Simulation summary

DFT (r2SCAN) gives tetragonal SrAuZn$_2$Al intermetallic [I4mm, No. 107] a size of the Au NMR quadrupolar coupling C$_Q$ of 86.1 MHz, a highest nuclear quadrupole resonance frequency of gold of 43.1 MHz and a η$_Q$(Zn) of 0.01.